[r2SCAN+rVV10 on rev-vdW-DF2 geometries] bare (101) surface of anatase TiO2, ordered monolayer of the phosphonic acid C11H26NO3P (R-PO(OH)2 → RPO3H* + H*, R = 11-aminoundecyl, H* on a surface anion), coverage 5.17 molecules nm⁻², 2 per surface cell (remark: this kind of calculation missed its lab check; such changes were mostly too negative; protons moved, so the layer isn't quite the equation's product): coating-induced vacuum level shift without band bending = -1.82 eV
[r2SCAN+rVV10 on rev-vdW-DF2 geometries] pristine RuAl(110), ordered monolayer of the carboxylic acid C5H10O2 (R-COOH → RCOO* + ½ H2, R = butyl), coverage 3.99 molecules nm⁻², 1 per surface cell (remark: this kind of calculation missed its lab check; r2SCAN+rVV10's magnetism here may be an artefact; such changes were mostly too negative): coating-induced work function change = -1.11 eV
[r2SCAN+rVV10 on rev-vdW-DF2 geometries] Ta(110) (clean surface), ordered monolayer of the alkyne C12H5F17 (R-C≡CH → RCC* + ½ H2, R = 1H,1H,2H,2H-perfluorodecyl), coverage 3.72 molecules nm⁻², 2 per surface cell (remark: this kind of calculation missed its lab check; such changes were mostly too negative): coating-induced work function change = 0.72 eV
[rev-vdW-DF2] pristine MgO(100), ordered monolayer of the sulfonic acid C10H5F17O3S (R-SO3H → RSO3* + H*, R = 1H,1H,2H,2H-perfluorodecyl, H* on a surface anion), coverage 3.79 molecules nm⁻², 2 per surface cell (remark: this kind of calculation missed its lab check; such changes were mostly too negative): coating-induced vacuum level shift without band bending = 2.43 eV
[rev-vdW-DF2] bare (1-102) surface of α-Al2O3, ordered monolayer of the amine C10H6F17N (R-NH2 → RNH2*, R = 1H,1H,2H,2H-perfluorodecyl), coverage 2.74 molecules nm⁻², 2 per surface cell (remark: this kind of calculation missed its lab check; such changes were mostly too negative): coating-induced vacuum level shift without band bending = -1.41 eV
[r2SCAN+rVV10 on rev-vdW-DF2 geometries] bare AlN(10-10), ordered monolayer of the thiol C6HF5S (R-SH → RS* + H*, R = pentafluorophenyl, H* on a surface anion), 2.59 molecules per nm², 2 per cell (remark: this kind of calculation missed its lab check; such changes were mostly too negative): coating-induced vacuum level shift without band bending = 0.48 eV
[BEEF-vdW on rev-vdW-DF2 geometries] Re(0001) (clean surface), ordered monolayer of the carboxylic acid C9H18O2 (R-COOH → RCOO* + ½ H2, R = octyl), coverage 5.08 molecules nm⁻², 1 per surface cell (remark: this kind of calculation missed its lab check; such changes were mostly too negative): coating-induced work function change = -1.67 eV
[optB88-vdW on rev-vdW-DF2 geometries] pristine ZrN(100), ordered monolayer of the amine C8H19N (R-NH2 → RNH2*, R = octyl), coverage 4.77 molecules nm⁻², 1 per surface cell (remark: this kind of calculation missed its lab check; such changes were mostly too negative; noisy by about 0.05 eV; its size may be too small, as electrons can leak through the layer): coating-induced work function change = -1.10 eV
[r2SCAN+rVV10 on rev-vdW-DF2 geometries] bare hexagonal La2O3(0001), ordered monolayer of the sulfonic acid C18H38O3S (R-SO3H → RSO3* + H*, R = octadecyl, H* on a surface anion), coverage 4.99 molecules nm⁻², 2 per surface cell (remark: this kind of calculation missed its lab check; such changes were mostly too negative; includes a rearrangement of the surface): coating-induced vacuum level shift without band bending = -0.01 eV
[BEEF-vdW on rev-vdW-DF2 geometries] unmodified ZrO2(001) in the monoclinic phase, ordered monolayer of the alcohol C8H18O (R-OH → RO* + H*, R = octyl, H* on a surface anion), coverage 3.73 molecules nm⁻², 1 per surface cell (remark: this kind of calculation missed its lab check; such changes were mostly too negative; the surface may rebuild to a lower form): coating-induced vacuum level shift without band bending = -1.10 eV
[r2SCAN+rVV10 on rev-vdW-DF2 geometries] Pt(111) (clean surface), ordered monolayer of the carboxylic acid C13H26O2 (R-COOH → RCOO* + ½ H2, R = dodecyl), coverage 3.75 molecules nm⁻², 1 per surface cell (remark: this kind of calculation missed its lab check; such changes were mostly too negative): coating-induced work function change = -1.84 eV
[optB88-vdW on rev-vdW-DF2 geometries] bare monoclinic WO3(001), ordered monolayer of the carboxylic acid C8H8O2 (R-COOH → RCOO* + H*, R = benzyl, H* on a surface anion), 1.84 molecules per nm², 1 per cell (remark: this kind of calculation missed its lab check; such changes were mostly too negative; protons moved, so the layer isn't quite the equation's product): coating-induced vacuum level shift without band bending = -1.28 eV
[BEEF-vdW on rev-vdW-DF2 geometries] (0001) face of 4H-SiC fully covered with OH, one on each surface Si atom, ordered monolayer of the silanetriol C6H3F5O3Si (O-H* + R-Si(OH)3 → O-Si(OH)2R* + H2O, R = pentafluorophenyl), coverage 4.07 molecules nm⁻², 2 per surface cell (remark: this kind of calculation missed its lab check; on the hexagonally stacked one of this polytype's two terraces; such changes were mostly too negative; the silanes aren't cross-linked; the uncoated slab has two close forms, which differ in work function): coating-induced vacuum level shift without band bending = 0.56 eV
[BEEF-vdW on rev-vdW-DF2 geometries] Au(111) (clean surface), ordered monolayer of the carboxylic acid C13H23F3O2 (R-COOH → RCOO* + ½ H2, R = 12,12,12-trifluorododecyl), coverage 3.43 molecules nm⁻², 1 per surface cell (remark: this kind of calculation missed its lab check; such changes were mostly too negative; without the herringbone reconstruction): coating-induced work function change = 0.26 eV
[rev-vdW-DF2] pristine TiN(100), ordered monolayer of C6H6O (R-OH → RO* + ½ H2, R = phenyl), coverage 4.48 molecules nm⁻², 2 per surface cell (remark: this kind of calculation missed its lab check; such changes were mostly too negative): coating-induced work function change = 0.77 eV
[rev-vdW-DF2] H-passivated Ge(111) surface with one H per top-layer Ge, ordered monolayer of the alkene C6H12 (Ge-H* + R-CH=CH2 → Ge-CH2CH2R*, R = butyl), coverage 3.61 molecules nm⁻², 1 per surface cell (remark: this kind of calculation missed its lab check; such changes were mostly too negative): coating-induced vacuum level shift without band bending = -0.70 eV